DFT results

FeIr$_3$ [No. 221]
functional: DFT-PBEsol
compression modulus: 362 GPa

Cu [Fm-3m]
functional: DFT-PBE
compression modulus: 139 GPa
experiment: bulk modulus 140 GPa (293 K, soft)

MgTlH$_3$ [No. 221]
functional: DFT-PBE
compression modulus: 39 GPa

Al$_2$NP [No. 160]
functional: DFT-PBEsol
remark: doubtful: the k-mesh, or the interpolation on it, may be too coarse
compression modulus: 99 GPa